First-principles data

When the (11-20) Mo4GaGeC2 surface in P-6m2, #187 (4.6 Å film) is calculated with HISS (remark: doubtful: it includes the strain energy of another functional's geometry), the surface energy is 2.24 J/m².
We ran PBEsol on the (10-10) surface of kotulskite (PdTe) in P63/mmc (3.6 Å film) and found that its surface energy is 0.49 J/m².